Calculated properties

At the r²SCAN0 level, B1 BaO shows a calculated band gap of 4.23 eV. Experiment gives it a band gap of 3.9 eV. According to r2SCAN, CuPt-ordered Ga₀.₅Al₀.₅As has a lattice thermal conductivity along the most conductive direction at room temperature (BTE, r2SCAN) of 46.33 W/m·K. At the HSE06 level, monoclinic Na₂Te₃Zr (C2/m, monoclinic) shows a calculated band gap of 1.34 eV. At the PBEsol level, the (110) surface of CaF2-type NiSi₂ (no spin) shows a γ_surf of 1.33 J/m2. At the the Boltzmann equation for a metal (on r²SCAN's electron-phonon coupling, with PBEsol's spin-orbit correction) level, tetragonal HfNTa₂ (P4/nmm, tetragonal) shows an electron mean free path at room temperature of 3.5 nm, an intrinsic (phonon-limited) resistivity ρ at room temperature of 38.15 μΩ-cm, a ρ(300 K) for 8 nm × 8 nm wire (r2SCAN, SOC-corrected where applicable) of 44.7 μΩ-cm, a r2SCAN Drude scattering time τ of electrons at room temperature, including any SOC correction of 6.6 fs, a resistivity along the most resistive direction divided by that along the least resistive (r²SCAN, any spin-orbit correction included) of 1.79 and a phonon-limited resistivity at room temperature along the most conductive direction (r2SCAN, with any spin-orbit correction) of 32.53 μΩ-cm. According to r2SCAN, hexagonal Al₃GeSr₂ (P6̄m2, hexagonal) has a calculated band gap of 0.00 eV. At the HSE06 level, tetragonal AgPd₅Te (P4/mmm, tetragonal) shows a cutoff MFP giving half of the total lattice thermal conductivity at room temperature by the BTE with the HSE06 hybrid functional of 9.0 nm and a proportion of heat-carrying phonon scattering due to 4-phonon interactions at room temperature (Peierls-Boltzmann equation, HSE06 hybrid functional) of 8.0 %. According to r²SCAN+rVV10, chalcopyrite As₂GeMg has a volumetric mass density of 4.20 g/cm³, an E_compound − E_competing phases of 13 meV atom⁻¹ and a crystal binding energy relative to isolated atoms of 3.35 eV/atom. At the r2SCAN level, orthorhombic ordered Sc₀.₅Ga₀.₅N (Pmc2₁, orthorhombic) shows a magnetization M of 0.00 μB/atom. According to a photodiode's simulation (drift-diffusion from r²SCAN and HSE06, with an input set by hand), BaGe4O9 (P321) (wavelength: 193, thickness: 2000, diameter: 50, bias: 3, gap: HSE06, bands: semilocal, electron mobility: 66) (remark: with an input set by hand) has a photodiode cut-off frequency of 4.61 GHz, a QE at 193 nm of 100 %, a product of 3 dB bandwidth and QE of 4.61 GHz and a J_sat of 373.2 A/cm². According to a photodiode's simulation (drift-diffusion, with HSE06's gap and carriers and r²SCAN+rVV10's spectrum), Ba4Bi2O (I4mm) has a photodiode cut-off frequency of 7.31 GHz, a product of 3 dB bandwidth and QE of 7.31 GHz, a J_sat of 748.4 A/cm² and a QE at 850 nm of 100 %. At the r²SCAN, from the optical spectrum level, hexagonal Hf₃InN₂ (P6₃/mmc, hexagonal) (wavelength: 633, thickness: 10) shows a Drude plasma energy ħω_p of 3.04 eV. According to r2SCAN, tetragonal CuIn₂PS₂ (I4̄m2, tetragonal) has a lattice thermal conductivity along the most conductive direction at room temperature (BTE, r2SCAN) of 8.70 W/m·K. At the isotropic Eliashberg theory in r²SCAN level, orthorhombic InNb₅ (Cmmm, orthorhombic) shows an isotropic Migdal–Eliashberg critical temperature of 3.4 K. At the HSE06 level, ScAsTe (Pnma) shows a formation energy per atom of -1.11 eV/atom. At the r²SCAN+rVV10, from the optical spectrum level, monoclinic Bi₃PTe₂ (C2/c, monoclinic) shows a Drude plasma energy ħω_p of 5.89 eV. At the HSE06, on the structure from r²SCAN+U, of the electrons alone, at long wavelengths level, monoclinic CuGeO₃ (P2₁/c, monoclinic) shows an optical anisotropy Δn of 0.104 and a real part of the refractive index of 2.026. At the PBE0 level, rhombohedral Al₂O₆Sr₃ (R3̄, rhombohedral) shows a calculated smallest valence-to-conduction band separation at the same k-point of 5.69 eV, a calculated fundamental gap including spin–orbit effects of 5.66 eV, a volumetric mass density of 4.06 g/cm³ and an E_compound − E_competing phases of 28 meV atom⁻¹. In the lab, Al2O6Sr3 (Pa-3) shows a band gap of 6.3 eV. At the r2SCAN level, tetragonal AsFMnSr (P4/nmm, tetragonal) shows a volumetric mass density of 5.06 g/cm³, an E_compound − E_competing phases of -45 meV atom⁻¹ and a crystal binding energy relative to isolated atoms of 4.42 eV/atom. According to r2SCAN, tetragonal Ba₃O₂ (I4₁md, tetragonal) has a magnetization M of 0.00 μB/atom. At the r²SCAN+rVV10 level, HgI7 (P-1) shows a formation energy per atom of -0.07 eV/atom. According to r2SCAN, orthorhombic BS₃Th₄ (Cmmm, orthorhombic) has a G of 55 GPa and a Young modulus of 141 GPa. At the Boltzmann equation in the hybrid HSE06 level, MgCN2 (R-3m) (temperature: 300) shows a mean phonon thermal conductivity at room temperature from Boltzmann transport with the HSE06 hybrid functional of 21.82 W/m·K, a HSE06-BTE phonon thermal conductivity at room temperature, minimised over all directions of 19.80 W/m·K, a max/min LTC anisotropy at room temperature (DFT-HSE06 + BTE) of 1.31, a phonon ⟨Γ/ω⟩ at room temperature (HSE06, BTE) of 1.18 % and a relative coherence contribution to the lattice thermal conductivity at room temperature (BTE, HSE06) of 1.19 %. At the r²SCAN+rVV10 level, SbTe2 (P-3m1) shows a volumetric mass density of 6.56 g/cm³, an E_compound − E_competing phases of 64 meV atom⁻¹, a crystal binding energy relative to isolated atoms of 2.64 eV/atom and a DOS at E_F of 0.678 per eV per atom.